crystal; symmetry; functional; remark; top optical phonon [cm-1]
ordered In0.5Ga0.5P0.5Sb0.5; Pmm2; PBEsol; without LO-TO splitting; 303